Computed values

compound & system & method & remark & mean internuclear distance r of the bonds taking part in the stretch [Å] \\
\hline
Si(110) slab with a single H atom adsorbed on every top-layer atom & band of the Si-H stretch of SiH bonded to three Si (the lower in wavenumber of 2 such; one mode per cell) at the reacting site after the step Si-H* + SiMe3(NMe2) → Si-SiMe3* + HNMe2, lateral cell size 1.3 nm² & DFT (PBEsol) & the product may have lower forms & 1.506 \\